Simulation summary

According to r2SCAN+rVV10, the band of the Si-O stretch of OH bonded to Si (mixed with the bend of OH bonded to Si; motion of the slab's own bonds; one mode per cell) at the reacting site after the step O-MoOCl3* + H2S → O-MoOCl2(SH)* + HCl (earlier: MoOCl4 binds at O-H and loses Cl as HCl) on α-cristobalite SiO2(101) with 4.9 single silanols per nm² (1.6 nm² cell) (remark: such values missed their lab check in r2SCAN+rVV10; the product may have lower forms) has a harm. freq. of 943 cm⁻¹.